Crystal & System & Functional & Remark & Result \\
\hline
amorphous phase of In-Ga-Zn-O with 2:1:1 cation stoichiometry & Ga atom (bonded to 4 O; 3.75 Å from the defect) at an O vacancy holding two H (charge 0; as two H on metals; the missing O was bonded to 2 In and 2 Zn; nearest metals Zn at 2.0 Å, In at 2.1 Å, In at 2.2 Å, Zn at 2.5 Å and Zn at 3.4 Å) & LAK on r2SCAN geometries & such values missed their lab check; a learned potential made the glass & ⁷¹Ga QCC (C_Q) -19.5 MHz \\
a-InGaZnO$_{4}$ & Ga atom (bonded to 4 O; 2.65 Å from the defect) at interstitial H (charge -1; as a hydroxyl; nearest metals Zn at 2.5 Å, Ga at 2.7 Å, Zn at 2.7 Å, In at 2.8 Å and Zn at 2.8 Å) & r²SCAN & such values missed their lab check; a learned potential made the glass; metals trap two of the electrons, and in HSE06 such forms are almost never as stable as charge +1; includes a lasting rearrangement of the glass & ⁷¹Ga QCC (C_Q) -14.4 MHz; quadrupolar asymmetry parameter η$_{Q}$ 0.42 \\
amorphous phase of In-Ga-Zn-O with 2:2:1 cation stoichiometry & Ga atom (bonded to 5 O at 1.87 to 2.09 Å), quenched sample no. 3, free of defects & r²SCAN & such values missed their lab check; a learned potential made the glass & ⁷¹Ga QCC (C_Q) -20.0 MHz; quadrupolar asymmetry parameter η$_{Q}$ 0.10 \\
amorphous phase of In-Ga-Zn-O with 3:2:1 cation stoichiometry & Ga atom (bonded to 4 O; 3.42 Å from the defect) at interstitial H (charge -1; as H on metal; nearest metals Zn at 1.8 Å, In at 1.9 Å, Ga at 2.9 Å, Zn at 3.1 Å and In at 3.1 Å) & r²SCAN & such values missed their lab check; a learned potential made the glass; usually not the lowest form at this charge & ⁷¹Ga QCC (C_Q) -21.1 MHz; quadrupolar asymmetry parameter η$_{Q}$ 0.72 \\
amorphous phase of In-Ga-Zn-O with 1:3:6 cation stoichiometry & Ga atom (bonded to 4 O; 3.08 Å from the defect) at an O vacancy (charge +2; the missing O was bonded to 1 Ga and 3 Zn; nearest metals Zn at 2.0 Å, Zn at 2.5 Å, Zn at 2.7 Å, Ga at 2.8 Å and Ga at 3.1 Å) & LAK on r2SCAN geometries & such values missed their lab check; a learned potential made the glass; includes a lasting rearrangement of the glass & ⁷¹Ga QCC (C_Q) 25.3 MHz \\
amorphous phase of In-Ga-Zn-O with 3:1:2 cation stoichiometry & Ga atom (bonded to 4 O; 3.29 Å from the defect) at interstitial H (charge -1; as a hydroxyl; nearest metals Ga at 2.5 Å, In at 2.8 Å, Zn at 2.8 Å, Zn at 3.2 Å and Ga at 3.3 Å) & LAK on r2SCAN geometries & such values missed their lab check; a learned potential made the glass; it may ionize in a larger cell; metals trap two of the electrons, and in HSE06 such forms are almost never as stable as charge +1 & ⁷¹Ga QCC (C_Q) -17.9 MHz \\
amorphous In-Ga-Zn oxide (In:Ga:Zn = 1:3:2) & Ga atom (bonded to 4 O at 1.82 to 1.99 Å), defect-free, quenched sample 5 & HSE06 on r2SCAN geometries & such values missed their lab check; a learned potential made the glass & ⁷¹Ga QCC (C_Q) 26.3 MHz \\
amorphous phase of In-Ga-Zn-O with 4:2:3 cation stoichiometry & Ga atom (bonded to 4 O; 3.29 Å from the defect) at an O vacancy holding one H (charge -1; as H on metal; the missing O was bonded to 2 In and 2 Ga; nearest metals In at 1.5 Å, Zn at 1.7 Å, In at 2.3 Å, Ga at 2.8 Å and Ga at 3.7 Å) & r²SCAN & such values missed their lab check; a learned potential made the glass; metals trap two of the electrons, and in HSE06 such forms are almost never as stable as charge +1 & ⁷¹Ga QCC (C_Q) -5.7 MHz; quadrupolar asymmetry parameter η$_{Q}$ 0.70 \\